CaNiO2 [P4/mmm, no. 123] was studied in HSE06 hybrid DFT, where its calculated band gap equals 3.8 eV.